Simulation summary

t-zirconium(IV) oxide, substitutional Hf on the Zr site (Hf_Zr), 1 in 8 | AM05 | computed max. energy gap near EF: 4.023 eV | computed electronic gap between occupied and empty levels: 4.023 eV [experiment: undoped ZrO2 (tetragonal, P42/nmc): band gap = 5.8 eV]
Sr₆N₂BiSb (#225) | DFT-PBEsol (remark: doubtful: the gap is so narrow that the bands may be inverted) | harmonic mean of the directional hole effective masses: 0.148 mₑ
Ni2GeSi (Pmc21), (010) surface, 11.2 Å film | DFT-PBEsol | average distance from each atom to its closest neighbor: 2.281 Å | extent of the slab's atomic coordinates along the surface normal: 9.800 Å | shortest interatomic distance d_min: 2.216 Å
B₃N₂P (#156), substitutional Si on the P site (Si_P), 1 in 4 | DFT (r2SCAN) | substitution energy: 1.5 eV
MnTe (P63/mmc), (11-20) surface, 4.0 Å film | DFT (LDA) (remark: doubtful) | net magnetic moment μ: 1.2 Bohr magnetons per atom
ordered SnS₁.₅Se₀.₅ (#8), freestanding sheet, 1 layer | PBE+D3(BJ) | E_form: -0.4 eV per atom
aluminium(110) slab (#225), 8.5 Å film | DFT-PBEsol | average distance from each atom to its closest neighbor: 2.797 Å | extent of the slab's atomic coordinates along the surface normal: 6.989 Å | shortest interatomic distance d_min: 2.790 Å
In₅N₂P₃(112̄0) slab (#160), 7.8 Å film | DFT (r2SCAN) | CBM depth below vacuum: 4.5 eV